Calculations on MoWO6 (Pmma) with DFT (PBE) yield an energy of formation of -2.1 eV/atom.

Calculations on Ga6Al2P7As (P3m1) with PBEsol+D3(BJ) (remark: doubtful: it includes the strain energy of another functional's geometry) yield an energy of formation of -0.4 eV/atom.

Calculations on SnZr3 (Fm-3m) with PET-OMat-S (machine-learned potential) yield an energy of formation of -0.2 eV/atom.

Experiment gives Zr3Si2 (P4/mbm) a formation enthalpy of -92 kcal/mol (tetragonal). Calculations on Zr3Si2 (P4/mbm) with DFT-LDA yield an energy of formation of -1.0 eV/atom.

Calculations on FeMnVO6 (P42nm) with PBE+U yield an energy of formation of -1.9 eV/atom.

Calculations on W7Ta (P2/m) with DFT (PBEsol) yield an energy of formation of 0.0 eV/atom.

With DFT (PBE), we obtain for Pb2FeNbO6 (Amm2) an energy of formation of -1.7 eV/atom.

Calculations on AlGa3O6 (R3) with DFT (PBEsol) yield an energy of formation of -2.2 eV/atom.

With DFT-LDA, we obtain for InBiSeTe2 (R3m) an energy of formation of -0.3 eV/atom.

Calculations on TaSiC2 (P3m1) with RPBE (remark: doubtful: it includes the strain energy of another functional's geometry) yield an energy of formation of 0.0 eV/atom.

Calculations on NbSnGe2 (P3m1) with PET-OMAD-S (machine-learned potential) yield an energy of formation of 0.5 eV/atom.

Calculations on SrCaVO4 (I4mm) with BLYP (remark: doubtful: it includes the strain energy of another functional's geometry) yield an energy of formation of -3.0 eV/atom.